Calculated properties

Compound & Space group & Functional & Result \\
\hline
Y$_{2}$Au$_{2}$SiGe & Cm & PET-OMAD-S (machine-learned potential) & shear modulus (Hill average) 47.38 GPa; Young's modulus (Hill average) 122.5 GPa; highest zone-centre vibration of the computed cell 320.4 cm⁻¹; energy of mixing from YAuSi and YAuGe in the P63mc structure 2.303 meV/atom; Poisson's ratio (Hill average) 0.292; longitudinal speed of sound in a polycrystal 4.165 km/s \\
Co3Pt4Cu & P4/mmm & EAM (force field) & shear modulus (Hill average) 63.18 GPa; Young's modulus (Hill average) 173.3 GPa; elastic constant C11 328.5 GPa; elastic constant C12 156.4 GPa; elastic constant C13 202.0 GPa; elastic constant C33 249.9 GPa \\